First-principles data

PBEsol predicts that Sc$_2$SbBi [No. 194] has an elastic stiffness constant C$_{33}$ of 106.0 GPa, an elastic stiffness constant C$_{44}$ of 58.47 GPa and a Hill-averaged Poisson ratio of 0.279. HSE06 predicts that Nb$_2$W$_3$Si$_3$C$_8$ [No. 156] has an elastic stiffness constant C$_{33}$ of 429.1 GPa, an elastic stiffness constant C$_{44}$ of 33.16 GPa and a Hill-averaged Poisson ratio of 0.368. PBEsol predicts that PdNiAuIn$_2$ [No. 156] has an elastic stiffness constant C$_{33}$ of 258.1 GPa, an elastic stiffness constant C$_{44}$ of 30.93 GPa, a Hill-averaged Poisson ratio of 0.359, an isotropic aggregate V$_P$ of 4.040 km/s, a transverse acoustic velocity v$_T$ in polycrystalline form of 1.896 km/s and a θ$_D$ from elastic constants of 244.0 K. r2SCAN gives Li$_2$AgAsS$_4$ [No. 121] an elastic stiffness constant C$_{33}$ of 43.16 GPa, an elastic stiffness constant C$_{44}$ of 18.25 GPa, a Hill-averaged Poisson ratio of 0.336, an isotropic aggregate V$_P$ of 4.286 km/s, a transverse acoustic velocity v$_T$ in polycrystalline form of 2.128 km/s and a θ$_D$ from elastic constants of 257.8 K. PBEsol gives HfPdCu [P4/mmm] an elastic stiffness constant C$_{33}$ of 305.9 GPa, an elastic stiffness constant C$_{44}$ of 72.07 GPa and a Hill-averaged Poisson ratio of 0.344. PBEsol predicts that BaNi$_3$ [No. 194] has an elastic stiffness constant C$_{33}$ of 131.5 GPa, an elastic stiffness constant C$_{44}$ of 10.05 GPa and a Hill-averaged Poisson ratio of 0.317. PBEsol predicts that RuCo$_4$Al$_5$ [No. 123] has an elastic stiffness constant C$_{33}$ of 342.5 GPa, an elastic stiffness constant C$_{44}$ of 143.7 GPa, a Hill-averaged Poisson ratio of 0.239, an isotropic aggregate V$_P$ of 7.364 km/s, a transverse acoustic velocity v$_T$ in polycrystalline form of 4.314 km/s and a θ$_D$ from elastic constants of 627.7 K. PBEsol gives Pd$_2$Sn [No. 189] an elastic stiffness constant C$_{33}$ of 160.5 GPa, an elastic stiffness constant C$_{44}$ of 54.52 GPa and a Hill-averaged Poisson ratio of 0.368. BEEF-vdW predicts that CsKMg$_2$Sb$_2$ [No. 99] has an elastic stiffness constant C$_{33}$ of 18.76 GPa, an elastic stiffness constant C$_{44}$ of 7.19 GPa, a Hill-averaged Poisson ratio of 0.236, an isotropic aggregate V$_P$ of 2.967 km/s, a transverse acoustic velocity v$_T$ in polycrystalline form of 1.744 km/s and a θ$_D$ from elastic constants of 174.0 K. PBEsol gives Ti2PtCuAl2 [P-6m2] an elastic stiffness constant C$_{33}$ of 200.0 GPa, an elastic stiffness constant C$_{44}$ of 45.08 GPa, a Hill-averaged Poisson ratio of 0.324, an isotropic aggregate V$_P$ of 5.507 km/s, a transverse acoustic velocity v$_T$ in polycrystalline form of 2.811 km/s and a θ$_D$ from elastic constants of 382.8 K. PBEsol predicts that BaPtPdAl2 [Cmme] (remark: doubtful: it relaxed to a cell whose proportions differ from the given one's by over 8%) has an elastic stiffness constant C$_{33}$ of 117.5 GPa, an elastic stiffness constant C$_{44}$ of 29.70 GPa, a Hill-averaged Poisson ratio of 0.390, an isotropic aggregate V$_P$ of 3.812 km/s, a transverse acoustic velocity v$_T$ in polycrystalline form of 1.617 km/s and a θ$_D$ from elastic constants of 198.9 K. HSE06 predicts that Sc$_2$IrNi$_3$ [No. 166] has an elastic stiffness constant C$_{33}$ of 264.4 GPa, an elastic stiffness constant C$_{44}$ of 55.47 GPa, a Hill-averaged Poisson ratio of 0.344, an isotropic aggregate V$_P$ of 5.305 km/s, a transverse acoustic velocity v$_T$ in polycrystalline form of 2.588 km/s and a θ$_D$ from elastic constants of 357.6 K. PBEsol predicts that ScZr$_2$Zn$_5$ [No. 139] has an elastic stiffness constant C$_{33}$ of 127.6 GPa, an elastic stiffness constant C$_{44}$ of 74.14 GPa, a Hill-averaged Poisson ratio of 0.320, an isotropic aggregate V$_P$ of 4.801 km/s, a transverse acoustic velocity v$_T$ in polycrystalline form of 2.470 km/s and a θ$_D$ from elastic constants of 322.8 K. PBEsol gives Mg$_3$YCu$_3$ [No. 176] an elastic stiffness constant C$_{33}$ of 109.5 GPa, an elastic stiffness constant C$_{44}$ of 42.12 GPa, a Hill-averaged Poisson ratio of 0.326, an isotropic aggregate V$_P$ of 4.246 km/s, a transverse acoustic velocity v$_T$ in polycrystalline form of 2.158 km/s and a θ$_D$ from elastic constants of 273.7 K. PBEsol predicts that CoPd2PtSe6 [R-3] has an elastic stiffness constant C$_{33}$ of 95.10 GPa, an elastic stiffness constant C$_{44}$ of 27.15 GPa, a frequency of the highest optical mode at Γ in the computed cell of 230.7 1/cm, an alloy formation enthalpy from the R$\bar{3}$ parent compounds CoPd$_3$Se$_6$ and CoPt$_3$Se$_6$ of 19.22 meV per atom, a Hill-averaged Poisson ratio of 0.341 and an isotropic aggregate V$_P$ of 3.766 km/s. PBEsol predicts that LaIr$_2$Al$_2$ [No. 129] has an elastic stiffness constant C$_{33}$ of 203.7 GPa, an elastic stiffness constant C$_{44}$ of 37.13 GPa, a Hill-averaged Poisson ratio of 0.362, an isotropic aggregate V$_P$ of 4.371 km/s, a transverse acoustic velocity v$_T$ in polycrystalline form of 2.034 km/s and a θ$_D$ from elastic constants of 257.7 K. PBEsol gives Sc5Bi3S [P63/mcm] an elastic stiffness constant C$_{33}$ of 126.1 GPa, an elastic stiffness constant C$_{44}$ of 40.79 GPa and a Hill-averaged Poisson ratio of 0.256. HSE06 predicts that Ba$_2$RhAuN [No. 123] has an elastic stiffness constant C$_{33}$ of 258.2 GPa, an elastic stiffness constant C$_{44}$ of 18.51 GPa, a Hill-averaged Poisson ratio of 0.296, an isotropic aggregate V$_P$ of 3.626 km/s, a transverse acoustic velocity v$_T$ in polycrystalline form of 1.951 km/s and a θ$_D$ from elastic constants of 222.0 K. HSE06 predicts that Sc6Sb2P [P-62m] has an elastic stiffness constant C$_{33}$ of 156.8 GPa, an elastic stiffness constant C$_{44}$ of 68.82 GPa and a Hill-averaged Poisson ratio of 0.213. PBEsol gives CaAu$_2$Al [No. 194] an elastic stiffness constant C$_{33}$ of 63.64 GPa, an elastic stiffness constant C$_{44}$ of 38.49 GPa and a Hill-averaged Poisson ratio of 0.290. PBEsol predicts that Zr$_2$Au$_2$In [No. 136] has an elastic stiffness constant C$_{33}$ of 230.1 GPa, an elastic stiffness constant C$_{44}$ of 70.29 GPa, a Hill-averaged Poisson ratio of 0.308, an isotropic aggregate V$_P$ of 4.388 km/s, a transverse acoustic velocity v$_T$ in polycrystalline form of 2.313 km/s and a θ$_D$ from elastic constants of 284.4 K. PBEsol gives MgHf$_4$Zn$_5$ [No. 123] an elastic stiffness constant C$_{33}$ of 126.9 GPa, an elastic stiffness constant C$_{44}$ of 69.66 GPa, a Hill-averaged Poisson ratio of 0.329, an isotropic aggregate V$_P$ of 3.956 km/s, a transverse acoustic velocity v$_T$ in polycrystalline form of 1.998 km/s and a θ$_D$ from elastic constants of 258.1 K. PBEsol gives Hf3Ti4C7 [R-3m] an elastic stiffness constant C$_{33}$ of 473.8 GPa, an elastic stiffness constant C$_{44}$ of 193.5 GPa and a Hill-averaged Poisson ratio of 0.212. PBEsol predicts that La6GaSn2 [P-62m] has an elastic stiffness constant C$_{33}$ of 76.16 GPa, an elastic stiffness constant C$_{44}$ of 26.17 GPa, a Hill-averaged Poisson ratio of 0.310, an isotropic aggregate V$_P$ of 3.412 km/s, a transverse acoustic velocity v$_T$ in polycrystalline form of 1.789 km/s and a θ$_D$ from elastic constants of 190.3 K.